Computed values

Within VASP (PBE) and PyCCE, NV⁻ in diamond with side Si+Si+Si at (−1, −1, 0)% strain, 0.7% ¹³C and 3.5% ²⁹Si is found to have an isotropic ¹³C HFCC at C1 of 124 MHz, a nuclear-spin memory qubits per defect center of 0.277, an inhomogeneous spin coherence time of 3.20 µs and a T2^Hahn of 1.36 ms.
NV⁻ in 3C-SiC, 3.6% ¹³C and 0.5% ²⁹Si was studied in our DFT code (PBE, 216 sites) and PyCCE, where its isotropic ¹³C HFCC at C1 equals 53.0 MHz, its nuclear-spin memory qubits per defect center equals 0.510 and its inhomogeneous spin coherence time equals 1.27 µs.
Within our DFT code (PBE, 216 sites) and PyCCE, NV⁻ in strained 3C-SiC (back-site Sn, ε = (0, 0, +1)%, [¹³C] = 2.1%, [²⁹Si] = 2.4%) is found to have an isotropic ¹³C HFCC at C1 of 74.3 MHz, a nuclear-spin memory qubits per defect center of 0.482, an inhomogeneous spin coherence time of 0.844 µs and a T2^Hahn of 1.54 ms.